Computed values

crystal	case	functional	remark	result
clean AlAs(001)-c(4×4)β	reaction Al(CH3)3(g) → Al(CH3)2* + CH3* (dissociative adsorption) at the two atoms of one dimer (bare As and bare As), the dimer sits at the centre of its block, 1.28 nm² lateral cell	r2SCAN+rVV10	not checked against measurements	adsorption energy prior to reaction (negative values indicate binding) -0.65 eV; energy change on forming the product from the separated reactants -1.18 eV
amorphous In-Ga oxide (In:Ga = 3:1)	In atom (bonded to 5 O; 3.60 Å from the defect) at an O vacancy with one H 2.3 Å away (charge -1; as H on metal; the missing O was bonded to 3 In; the metals nearest to the vacant site are In at 1.3 Å, In at 2.0 Å, In at 2.5 Å, In at 3.7 Å and In at 3.8 Å)	r2SCAN meta-GGA	such values missed their lab check, which had only other elements; a learned potential made the glass; the structure isn't a minimum in HSE06; it may ionize in a larger cell; metals trap two of the electrons, and in HSE06 such forms are almost never as stable as charge +1	nuclear quadrupole interaction constant C_Q(¹¹⁵In) -191 MHz; asymmetry parameter of the nuclear quadrupole interaction 0.64
amorphous Nb2O5	reaction Nb-O + H2S → Nb-SH + H-O of one molecule with one Nb-O bond, at one 2.01 Å bond picked as typical, with the attacked Nb bonded to 5 O, and the leaving O to 2 Nb at an angle of 141° to the bond	PBE0-D3(BJ) on r2SCAN+rVV10 geometries	not checked against measurements; a learned potential made the glass; other bonds change too; the search is unsure in glasses with a metal	relative energy ΔE of the reactant complex (free gas + empty glass = 0) -0.08 eV
CH<sub>2</sub>C(C)CH<sub>2</sub> adsorbate on Al/Cu-terminated η2-CuAl(001) slab (axes b < c < a)	-	rev-vdW-DF2	-	Bader net charge Q<sub>ads</sub> -2.25 e; ΔΦ upon adsorption (1 adsorbate per 1.23 nm²) 0.07 eV; highest harmonic vibrational frequency of the adsorbate 3060 1/cm
AlI on Al-terminated Al<sub>3</sub>Ta(110) with 17.2 preadsorbed Al atoms per nm²	lateral cell area: 1.4 nm²	rev-vdW-DF2	this method missed its lab check on clean surfaces	adsorption energy ΔE<sub>ads</sub> (exothermic negative) -1.75 eV
one Sn atom on unsupported 1T-PtSe<sub>2</sub> monolayer with one missing Pt atom	-	HSE06+rVV10 on r2SCAN+rVV10 geometries	not checked against measurements; may not be converged; the atom pulls one of the sheet's from its place; a trap on the path costs more to leave; from below, a trap on the path costs more to leave; assumes that the spin changes freely; leaving the opening costs more	ΔE‡ for downward passage through the sheet, relative to the landing site on the upper face 1.12 eV; ΔE‡ for upward passage through the sheet, relative to the landing site on the lower face 1.13 eV
V_O filled by two H in amorphous In-Zn-O, In:Zn = 1:2	mean of the values at the individual sites	r2SCAN + transition-state theory	a learned potential made the glass; not checked against measurements	order of magnitude (log10) of the per-second rate of the lowest-barrier H hop among the metals at 100 °C, charge state 0 4.9; order of magnitude (log10) of the per-second rate of the lowest-barrier H hop among the metals at 250 °C, charge state 0 7.3; order of magnitude (log10) of the per-second rate of the lowest-barrier H hop among the metals at 400 °C, charge state 0 8.6
the reaction AlI3* → AlI2* + I* on Al/Ni-terminated NiAl(110) precovered with 3.2 CH2CHCH2 per nm²	0.94 nm² cell	harmonic transition-state theory on rev-vdW-DF2	this method missed its lab check on clean surfaces' barriers; the layer rearranges into a higher form than its reference, and a lower one may exist; the surface itself rearranges; may be too fast, as any rise to the separated fragments isn't counted	log10 k<sub>f</sub>(200 °C) in s⁻¹ 8.3; log10 k<sub>f</sub>(300 °C) in s⁻¹ 9.0; log10 k<sub>f</sub>(400 °C) in s⁻¹ 9.5